First-principles data

Al7P2As3Sb2 [R3m], carbon dopant on a phosphorus site (site 2 of 2), 1 in 8 by MACE-MPA-0 (machine-learned potential) → substitution energy E_sub 2.18 eV
D019 WIr3, ruthenium dopant on an iridium site, 1 in 18 by DFT (PBEsol) → substitution energy E_sub -0.03 eV
In3Ga5As7Sb [P1], lead dopant on a gallium site (site 2 of 5), 1 in 10 by PET-MAD-S 1.6 (machine-learned potential) → substitution energy E_sub 1.29 eV
iridium oxide (IrO2) [P42/mnm], lutetium dopant on an iridium site, 1 in 8 by hybrid DFT (HSE06) → substitution energy E_sub -5.52 eV
Pd12CuSn3 [P4/mmm], germanium dopant on a tin site (site 1 of 2), 1 in 6 by PET-OMAD-S (machine-learned potential) → substitution energy E_sub 0.57 eV
Ca2RhAl3 [R-3m], tantalum dopant on a calcium site, 1 in 8 by PET-OMat-S (machine-learned potential) → substitution energy E_sub 1.01 eV
MnGaGe [P4/nmm], iron dopant on a manganese site, 1 in 8 by DFT (PBEsol) → substitution energy E_sub -0.06 eV
Cu3PSSe3 [Cm], bismuth dopant on a selenium site (site 1 of 2), 1 in 12 by MACE-MPA-0 (machine-learned potential) → substitution energy E_sub 0.96 eV
WNiP [P31m], carbon dopant on a phosphorus site (3-fold site), 1 in 9 by TM (remark: doubtful: it includes the strain energy of another functional's geometry) → substitution energy E_sub 2.63 eV
Y2IrRh [Fm-3m], Ag substituting for Ir, 1 in 8 by optPBE-vdW (remark: doubtful: it includes the strain energy of another functional's geometry) → substitution energy E_sub 1.17 eV
Ba4O3 [P-43m], cesium dopant on a barium site, 1 in 16 by DFT (LDA) (remark: doubtful: it includes the strain energy of another functional's geometry) → substitution energy E_sub 1.18 eV
Ba2Sc2O5 [Pbam], selenium dopant on an oxygen site (site 2 of 3), 1 in 20 by DFT (PBEsol) → substitution energy E_sub 4.20 eV
α-bismuth telluride, iodine dopant on a tellurium site (3-fold site), 1 in 21 by r2SCAN+D3(BJ) (remark: doubtful) → substitution energy E_sub -0.01 eV
Ga4NAs2Sb [I-42m], carbon dopant on a nitrogen site, 1 in 4 by DFT (PBEsol) → substitution energy E_sub 2.00 eV
CaPd2Au4 [I4/mmm], cadmium dopant on a palladium site, 1 in 8 by hybrid DFT (HSE06) → substitution energy E_sub -0.41 eV
cubic indium germanate, phosphorus dopant on an indium site, 1 in 8 by SevenNet-l3i5+D3(BJ) (machine-learned potential) → substitution energy E_sub 2.18 eV